Computed values

Mg4SSeTe2 (P-42m) / r2SCAN0 / theoretical direct gap Eg,dir: 3.669 eV
Ga5AlN6 (P3m1), -3.6% isotropic strain within the (10-10) plane / PBE / static dielectric constant: 9.9